hydrolytic cleavage of the Si-C bond in aqueous Si(CH₃)₂(OH)-CH₃ (a cluster representing a low-k OSG dielectric), direct mechanism in pure water, no adduct, 3 extra explicit H2O, alternative to the lowest-energy path found by r²SCAN-D4/SMD//B3LYP-D4 (remark: this method missed its lab check) → largest free energy barrier at 25 °C measured from the reactants or any preceding minimum 185.5 kJ mol⁻¹
bixbyite Y₂O₃, Si_Y–Hᵢ complex, most stable configuration of each charge state by DD-r²SCAN (remark: not checked against measurements) → V_rel (q = 0) 0.9 Å³, biaxial strain coefficient of the formation energy, (001) plane, tensile strain positive, charge state q = 0 -8 meV/%, lowest slope of formation energy vs. tensile strain among defect orientations, uniaxial stress along [110], charge 0 -31 meV/%, maximum ∂E_form/∂ε over orientations, uniaxial tension along [110] with lateral relaxation, charge state 0 24 meV/%
GaN(10-10), with one NH2 on each top Ga and one H on each top N, surface Ga atom (bonded to 3 N, and to N of the adsorbate; 1.8 Å below the adsorbate-free surface's top heavy atom) beside the adsorbed product of the step NH2* + aniline → NHPh* + NH3, coverage 1.01 per nm² by HSE06 ΔSCF on r²SCAN+rVV10 geometries (remark: its lab check passed, but had no case like this; its calibration, in a metal, may not carry over; the product may have lower forms) → Ga 2p3/2 BE (vs. E_vac of the adsorbate-free surface, one-point calibration to experiment) 1121.21 eV
clean C54-TiSi₂(001) surface, bis(cyclopentadienyl)dimethylhafnium adsorbed, supercell area of 1.57 nm² by r²SCAN+rVV10 (remark: a lower, reacted state exists; the slab has a lower form) → shortest C–Ti distance between the molecule and the surface (C in the molecule, Ti in the surface) 2.62 Å, Q_Bader(adsorbate) -0.06 e
aqueous cleavage of the Si-Si bond of Si(SiH3)(CH3)(OH)-SiH3 (a cluster model of silicon with carbon) by F⁻, 3 added explicit waters, c(etchant) = 1 mol/L, along the associative path by ωB97M-V/C-PCM//B3LYP-D4 (remark: this method missed its lab check) → G_rel of the product complex (25 °C, reference: infinitely separated reactants) -68.8 kJ mol⁻¹
Ni-doped polar orthorhombic ZrO₂ (Pca2₁) with Ni on 6.25% of cation sites and charge-compensating vacancies on 3.12% of O sites, σ = 0, Zr₃₀Ni₂O₆₂ SQS (one configuration), homogeneous P reversal through P4_2/nmc by r²SCAN+rVV10 → transition-state cell volume normalized per cation site 33.72 Å³, calculated E_gap (at the transition state) 2.14 eV
Ni/Si-terminated NiSi(111) with one Si atom 2.5 Å below the surface replaced by S, b < a < c setting by BEEF-vdW on rescaled rev-vdW-DF2 geometries (remark: the same calculation in rev-vdW-DF2 missed its lab check on pure metals) → formation energy of substitutional S on the Si site relative to H₂S(g) − H₂(g) and Si(s) 1.08 eV, energy of the impurity at this site relative to the same kind of site 4.9 Å deep (negative means more stable here) 0.01 eV
Si-terminated NiSi₂(111) with an adlayer of NH, A = 1.15 nm² by rev-vdW-DF2 (remark: the surface itself rearranges; at best metastable in rev-vdW-DF2; lies above a mixture of thinner and denser layers in rev-vdW-DF2) → surface work function at 11.3 adsorbates/nm² 4.09 eV, Δq_Bader per adsorbate (mean, negative for electron gain) at 11.3 nm⁻² -1.35 e